Within DFT-r2SCAN, Ag$_2$SeF$_6$ (space group C2/m) is found to have a b-axis hole effective mass of 1.1 m₀, a hole eff. mass (10° from a) of 2.6 m₀ and a hole mass 10° off the ab-plane normal of 3.1 m₀.

V$_2$Te$_3$ (space group C2/m) was studied in r²SCAN+rVV10, where its magnitude of m$_s$(V) with SOC equals 1.65 μB.

Within DFT-r2SCAN, BaCaSi (space group Pnma) is found to have an incompressibility of 33 GPa.

Within DFT-r2SCAN, Ba$_3$Au$_8$ (space group Immm) is found to have an electron occupation of the 5p subshell per barium atom of 6.0, a DOS-weighted average of E − E$_F$ over occupied Ba 5p states of -13.82 eV, an electron occupation of the 5d subshell per gold atom of 9.8 and a DOS-weighted average of E − E$_F$ over occupied Au 5d states of -4.22 eV.

SrIrVO$_6$ (space group C2) was studied in DFT-r2SCAN, where its V$_{zz}$ at the V nucleus equals 4.23 ×10²¹ V/m², its η$_Q$(V) equals 0.54, its V NQCC (absolute value) equals 5.32 MHz and its highest V NQR frequency equals 1.11 MHz.

Ti$_2$NbRh$_5$ (space group Pbam) was studied in DFT-r2SCAN, where its position of the reflectivity dip equals 560 nm and its R$_{min}$ at the reflectivity dip equals 56 %.

Ba3CuTi2O8 (space group C2/m) was studied in DFT-r2SCAN, where its total magnetic moment per atom equals 0.07 Bohr magnetons per atom.

Sc5RhZn4 (space group P4/mmm) was studied in DFT-r2SCAN, where its N_3d(E$_F$) of Sc in states/(eV·Sc atom) equals 0.97, its N_4d(E$_F$) of Rh in states/(eV·Rh atom) equals 0.51 and its N_3d(E$_F$) of Zn in states/(eV·Zn atom) equals 0.019.

Within r²SCAN shifted to the HSE06 gap, Dy$_2$OS$_2$ (space group Pnma) is found to have a long-wavelength refractive index of 2.34, a high-frequency dielectric constant ε$_∞$ of 5.47, a n(589 nm) of 2.44, a Δn(λ → ∞) of 0.126, a birefringence Δn at 589 nm of 0.154 and an Abbe coefficient of 18.

Within DFT-r2SCAN, Zr$_3$ZnGa$_3$ (space group C2/m) is found to have a (ρλ)_max (worst transport axis) of 35.8 ×10⁻¹⁶ Ω m².

Ni$_9$CuZn$_2$ (space group P4/mmm) was studied in DFT-r2SCAN, where its magnetic moment on the copper atom equals 0.06 μB.

Within r²SCAN+rVV10, C$_5$H$_5$NCl$_2$ (space group P2$_1$/m) is found to have an incompressibility of 15 GPa.

Within DFT-r2SCAN, Y5RhAu2 (space group Pbam) is found to have a width of the hyperbolic region of 0.00 eV and an absorptive part ε$_2$ of the interband dielectric function averaged from 800 to 2500 nm of 36.

Within r²SCAN+rVV10, Tl$_3$Er$_2$TmTe$_6$ (space group C2/m) is found to have a mean atomic volume of 33.4 Å³/atom.

CaZnPI (space group R$\bar{3}$m) was studied in r²SCAN+rVV10, where its minimum Zn–P interatomic distance equals 2.47 Å, its minimum Ca–P interatomic distance equals 2.95 Å and its minimum Ca–I interatomic distance equals 3.06 Å.

LiAg$_2$AsS$_4$ (space group I$\bar{4}$2m) was studied in DFT-r2SCAN, where its mean atomic volume equals 22.3 Å³/atom.

CaIn$_3$Ga (space group C2/m) was studied in DFT-r2SCAN, where its ħω_p equals 5.08 eV, its rms band velocity at the Fermi level equals 8.29 ×10⁵ m/s, its ρ·λ equals 17.0 ×10⁻¹⁶ Ω m², its minimum plasma energy ħω_p equals 3.45 eV, its maximum plasma frequency equals 6.07 eV and its resistivity × MFP along the best axis equals 12.7 ×10⁻¹⁶ Ω m².

Within r²SCAN+rVV10 shifted to the HSE06 gap, ScI3 (space group R-3) is found to have a direct absorption onset at α = 1 μm⁻¹ of 3.29 eV, a calculated excess of the optical onset over the energy gap of 0.25 eV, a direct absorption onset at α = 10 μm⁻¹ of 3.35 eV, an absorption coefficient at 589 nm from direct transitions of 0.00 per μm and an ideal solar cell efficiency for a 0.5 μm thick absorber with direct absorption only of 2.1 %.

La$_3$Cu$_2$Ga$_4$ (space group Cm) was studied in DFT-r2SCAN, where its nearest-neighbour spacing d(Ga–Ga) equals 2.56 Å, its minimum Cu–Ga interatomic distance equals 2.58 Å, its minimum La–Cu interatomic distance equals 3.02 Å and its minimum La–Ga interatomic distance equals 3.02 Å.

Within r²SCAN shifted to the HSE06 gap, Cs$_3$LaAc$_2$O$_6$ (space group C2/m) is found to have a direct absorption onset at α = 1 μm⁻¹ of 4.10 eV, a calculated excess of the optical onset over the energy gap of 0.29 eV, a direct absorption onset at α = 10 μm⁻¹ of 5.57 eV, an absorption coefficient at 589 nm from direct transitions of 0.00 per μm and an ideal solar cell efficiency for a 0.5 μm thick absorber with direct absorption only of 0.0 %.

DyPtSi (space group Pnma) was studied in DFT-r2SCAN, where its N_5d(E$_F$) of Dy in states/(eV·Dy atom) equals 0.48, its N_5d(E$_F$) of Pt in states/(eV·Pt atom) equals 0.24 and its N_3p(E$_F$) of Si in states/(eV·Si atom) equals 0.37.

LuCu$_6$O$_8$ (space group Fm$\bar{3}$m) was studied in DFT-r2SCAN, where its ħω_p equals 0.93 eV, its rms band velocity at the Fermi level equals 2.20 ×10⁵ m/s, its ρ·λ equals 135 ×10⁻¹⁶ Ω m² and its current spin polarization equals -48 %.

Sc$_2$GaF$_9$ (space group P$\bar{3}$m1) was studied in DFT-HSE06, where its calculated min. direct gap equals 9.11 eV and its calculated fundamental gap including spin–orbit effects equals 9.07 eV.

Within r²SCAN shifted to the HSE06 gap, MnGa$_2$Se$_4$ (manganese gallium selenide) (space group I$\bar{4}$2m) is found to have a long-wavelength refractive index of 2.54, a high-frequency dielectric constant ε$_∞$ of 6.44, a n(589 nm) of 2.79, a Δn(λ → ∞) of 0.048, a birefringence Δn at 589 nm of 0.045 and a direct absorption onset at α = 1 μm⁻¹ of 2.05 eV.